DFT results

Ni2FeCo (P4mm) / r²SCAN / N(E) within ~0.2 eV of E_F 0.687 states/eV per atom / average electron speed at the Fermi level 3.811 10⁵ m/s / spin polarization near the Fermi level -63.61 % / maximum site-projected spin moment 2.900 Bohr magnetons
simple cubic bismuth / PBEsol / N(E) within ~0.2 eV of E_F 0.550 states/eV per atom
Th2SbN2 (I4/mmm) / LDA / N(E) within ~0.2 eV of E_F 0.196 states/eV per atom
TiSSe (P-3m1), -1% uniaxial strain along [1-100] / GFN1-xTB (tight binding) (remark: doubtful: it relaxed to a cell whose proportions differ from the given one's by over 8%) / N(E) within ~0.2 eV of E_F 0.587 states/eV per atom / E_strained − E_unstrained 0.313 meV per atom / tension-positive uniaxial stress -0.877 GPa
Zr4In2CN (P-3m1), on the lattice of Ti4In2CN / PBE / N(E) within ~0.2 eV of E_F 0.327 states/eV per atom
IrTiSi2 (P2_1/m), +2% biaxial strain in the (001) plane / PBE / N(E) within ~0.2 eV of E_F 0.509 states/eV per atom
PtPd (Imm2) / PBEsol / N(E) within ~0.2 eV of E_F 1.795 states/eV per atom
ScAgTe2 (P4/mmm), at 1 GPa / PBE / N(E) within ~0.2 eV of E_F 0.419 states/eV per atom / enthalpy with the P-4m2 phase taken as zero -34.83 meV per atom